1. (210) ZnSiAs2 surface in P-4m2, No. 115: r²SCAN surface energy 0.77 J/m²
2. (221) Tc2TiSi surface in Fm-3m, No. 225: r²SCAN surface energy 2.52 J/m²
3. (010) Ta2BeBi2O9 surface in Cc, No. 9: r²SCAN surface energy 1.11 J/m²
4. (111) BePt5Hf surface in P4/mmm, No. 123: r²SCAN surface energy 2.10 J/m²
5. (131) SnAg4Pd2 surface in Cmmm, No. 65: r2SCAN+rVV10 surface energy 1.37 J/m²
6. (10-17) ordered GeTe0.5Se0.5 surface in R3m, No. 160: r²SCAN surface energy 0.24 J/m²
7. (111) NbHf2Si2 surface in P4/mbm, No. 127: r²SCAN surface energy 2.38 J/m²
8. (21-31) BeMn15VNb15 surface in R3m, No. 160, spin polarization neglected: r²SCAN surface energy 3.06 J/m²
9. SiHSeF in Pm, (10-2) surface: r2SCAN+rVV10 surface energy 0.12 J/m²
10. KLi3In4Te8 in P-4, (101) surface: r2SCAN+rVV10 surface energy 0.32 J/m²
11. (110) Sc5Lu6SiO17N surface in Cm, No. 8: r²SCAN surface energy 1.33 J/m²
12. V2W in Cmme, (010) surface: r²SCAN surface energy 2.98 J/m²